First-principles data

HfIrSi (hafnium iridium silicide) in Pnma, (101) face by DFT (r2SCAN) -> work function 3.91 eV
B2Ir2Zn in I4/mmm, (103) face by DFT (PBE) -> work function 4.44 eV
AcRh$_3$B (actinium rhodium boride) in Pm$\bar{3}$m, (110) face by r2SCAN+rVV10 -> work function 3.29 eV
RbSrPd4 in F-43m, (110) surface by DFT (r2SCAN) -> work function 2.73 eV
La-Ce compound LaCe in P4/nmm, (110) face by DFT (PBE) -> work function 2.97 eV
zvyagintsevite (Pd$_3$Pb), (111) face by r2SCAN+rVV10 -> work function 4.61 eV
CrB-type YbSi(131) slab by r2SCAN+rVV10 -> work function 3.21 eV
BaNiSi (barium nickel silicide) in Pnma, (101) face, nonmagnetic calculation by DFT (r2SCAN) -> work function 1.83 eV